DFT results

Formula; Space group; Method; Remark; Result
LaNi5Sn; P63/mmc; r²SCAN; the magnetic order is undecided; "highest magnetic moment on any atom 0.51 μB; magnetic polarization J 0.00 T; absolute spin polarisation at the Fermi level 0.0 %; lowest energy among non-FM spin configurations, referenced to FM -2 meV per magnetic atom"
Y3Cu3O8; Cm; r²SCAN; -; "highest magnetic moment on any atom 0.56 μB; magnetic polarization J 0.00 T; absolute spin polarisation at the Fermi level 100 %"
TaCoP; Pnma; r²SCAN; -; "highest magnetic moment on any atom 0.71 μB; magnetic polarization J 0.23 T; absolute spin polarisation at the Fermi level 12 %; lowest energy among non-FM spin configurations, referenced to FM 19 meV per magnetic atom"
Pd2F5; C2; r²SCAN; -; "highest magnetic moment on any atom 1.22 μB; magnetic polarization J 0.00 T"
NbI3 (niobium(III) iodide); Pmmn; r2SCAN+D4; -; "highest magnetic moment on any atom 0.59 μB; magnetic polarization J 0.00 T; lowest energy among non-FM spin configurations, referenced to FM -9 meV per magnetic atom"
MnAlSb2O6; P1; r2SCAN+rVV10; the magnetic order is undecided; "highest magnetic moment on any atom 3.24 μB; magnetic polarization J 0.32 T; lowest energy among non-FM spin configurations, referenced to FM 0.0 meV per magnetic atom"
NaOsF6; Fm-3m; r²SCAN; -; "highest magnetic moment on any atom 1.41 μB; magnetic polarization J 0.00 T; lowest energy among non-FM spin configurations, referenced to FM -2 meV per magnetic atom"
Ba2ReO4; I4/mmm; r2SCAN+rVV10; -; "highest magnetic moment on any atom 1.19 μB; magnetic polarization J 0.00 T; lowest energy among non-FM spin configurations, referenced to FM -434 meV per magnetic atom"
CoThI6; P-1; r2SCAN+U+rVV10; -; "highest magnetic moment on any atom 2.64 μB; magnetic polarization J 0.00 T; lowest energy among non-FM spin configurations, referenced to FM -1 meV per magnetic atom"
FeW2ReCl12; P-31m; r2SCAN+U+rVV10; the magnetic order is undecided; "highest magnetic moment on any atom 3.64 μB; magnetic polarization J 0.00 T; lowest energy among non-FM spin configurations, referenced to FM -56 meV per magnetic atom"
CeIr2B2; Fddd; r²SCAN; the magnetic order is undecided; "highest magnetic moment on any atom 0.96 μB; magnetic polarization J 0.17 T; absolute spin polarisation at the Fermi level 29 %; lowest energy among non-FM spin configurations, referenced to FM 0.0 meV per magnetic atom"
half-Heusler GdPdBi; -; r2SCAN+rVV10; -; "highest magnetic moment on any atom 7.07 μB; magnetic polarization J 0.00 T; lowest energy among non-FM spin configurations, referenced to FM -9 meV per magnetic atom"
CrBe2; P63/mmc; r²SCAN; -; "highest magnetic moment on any atom 2.65 μB; magnetic polarization J 0.00 T; lowest energy among non-FM spin configurations, referenced to FM -369 meV per magnetic atom"
CrMnPt6; Fm-3m; PBE; -; "highest magnetic moment on any atom 3.90 μB; magnetic polarization J 0.46 T; absolute spin polarisation at the Fermi level 38 %; lowest energy among non-FM spin configurations, referenced to FM -6 meV per magnetic atom"
Th2Ni17; R-3m; r²SCAN; -; "highest magnetic moment on any atom 0.59 μB; magnetic polarization J 0.35 T; absolute spin polarisation at the Fermi level 67 %; lowest energy among non-FM spin configurations, referenced to FM 31 meV per magnetic atom"
Fe2WO6; Pbcn; r2SCAN+rVV10; -; "highest magnetic moment on any atom 3.80 μB; magnetic polarization J 0.00 T; lowest energy among non-FM spin configurations, referenced to FM -164 meV per magnetic atom"
ZnTc2O6; P42/mnm; r²SCAN; -; "highest magnetic moment on any atom 1.18 μB; magnetic polarization J 0.00 T; lowest energy among non-FM spin configurations, referenced to FM -39 meV per magnetic atom"
K2RuF6; P-3m1; r2SCAN+rVV10; -; "highest magnetic moment on any atom 1.15 μB; magnetic polarization J 0.00 T"
KReCl6; P42/m; PBE; -; "highest magnetic moment on any atom 1.15 μB; magnetic polarization J 0.10 T; absolute spin polarisation at the Fermi level 100 %; lowest energy among non-FM spin configurations, referenced to FM 9 meV per magnetic atom"
CrB3C; Pmn21; r²SCAN; -; "highest magnetic moment on any atom 0.35 μB; magnetic polarization J 0.00 T; absolute spin polarisation at the Fermi level 0.0 %; lowest energy among non-FM spin configurations, referenced to FM -1 meV per magnetic atom"
VSiF6; Fm-3m; r²SCAN; -; "highest magnetic moment on any atom 2.30 μB; magnetic polarization J 0.00 T; lowest energy among non-FM spin configurations, referenced to FM -1 meV per magnetic atom"
Na3Fe5O9; C2/c; r2SCAN+U; -; "highest magnetic moment on any atom 3.98 μB; magnetic polarization J 0.00 T; lowest energy among non-FM spin configurations, referenced to FM -247 meV per magnetic atom"
Co2CrCl6; C2/m; r2SCAN+U+rVV10; the magnetic order is undecided; "highest magnetic moment on any atom 3.46 μB; magnetic polarization J 0.00 T; lowest energy among non-FM spin configurations, referenced to FM -4 meV per magnetic atom"
orthorhombic perovskite ScVO3; -; r2SCAN+rVV10; the magnetic order is undecided; "highest magnetic moment on any atom 1.48 μB; magnetic polarization J 0.46 T; lowest energy among non-FM spin configurations, referenced to FM 0.0 meV per magnetic atom"
CaEuPt2; Cmcm; r²SCAN; -; "highest magnetic moment on any atom 6.65 μB; magnetic polarization J 0.00 T; absolute spin polarisation at the Fermi level 0.0 %; lowest energy among non-FM spin configurations, referenced to FM -2 meV per magnetic atom"
Li3Co5O8; R-3m; r2SCAN+U; -; "highest magnetic moment on any atom 2.33 μB; magnetic polarization J 0.00 T; lowest energy among non-FM spin configurations, referenced to FM -117 meV per magnetic atom"
ZrTi; P6/mmm; r²SCAN; -; "highest magnetic moment on any atom 0.91 μB; magnetic polarization J 0.00 T; absolute spin polarisation at the Fermi level 0.0 %"
Na2MnTeO6; P-31c; r²SCAN; -; "highest magnetic moment on any atom 2.49 μB; magnetic polarization J 0.00 T; lowest energy among non-FM spin configurations, referenced to FM -3 meV per magnetic atom"
KTcF5; C2/c; r2SCAN+rVV10; -; "highest magnetic moment on any atom 1.65 μB; magnetic polarization J 0.00 T; lowest energy among non-FM spin configurations, referenced to FM -9 meV per magnetic atom"
Cs5MnO4; P-1; r²SCAN; -; "highest magnetic moment on any atom 2.98 μB; magnetic polarization J 0.00 T; lowest energy among non-FM spin configurations, referenced to FM -36.2 meV per magnetic atom"
Mn3Fe2O2F8; P21/c; r2SCAN+U; -; "highest magnetic moment on any atom 4.23 μB; magnetic polarization J 0.00 T; lowest energy among non-FM spin configurations, referenced to FM -127 meV per magnetic atom"
NiCoF4; I41md; r2SCAN+U; -; "highest magnetic moment on any atom 2.63 μB; magnetic polarization J 0.00 T; lowest energy among non-FM spin configurations, referenced to FM -16 meV per magnetic atom"